Simulation summary

reaction Hf(NH3)CpCl* → HfCpCl* + NH3* on Hf/N-terminated HfN(100)
functional: rev-vdW-DF2
hafnium-nitrogen distance in the activated complex (bond being broken): 2.51 angstrom
transition-state imaginary-mode wavenumber with immobile slab atoms, sign dropped: 72 1/cm
Bader charge on the adsorbate in the transition state (net): -0.19 e
E_ZPE(TS) − E_ZPE(IS): -0.04 eV